According to GGA-PBEsol, Sn2Ge3Si3 (Cm) has an energy of formation of 0.09 eV per atom. According to GGA-PBEsol, KLaZr2O6 (Amm2) (remark: without LO-TO splitting) has a top optical phonon of 746 cm⁻¹.